B₄P₃Sb (I4̄2m); PBEsol+D3(BJ); hole conductivity effective mass (directional harmonic mean): 0.275 m0